{"formula": "V4AlB5", "sg": "Amm2", "xc": "SCAN", "electronic DOS in a window of about ±0.4 eV centered on the Fermi energy [states/eV per atom]": 0.427}
{"formula": "Co3Ni intermetallic", "sg": "P63/mmc, No. 194", "case": "(0001)-oriented surface, film thickness 7.9 Å", "xc": "MEAM (force field)", "surface energy [J/m2]": 1.79}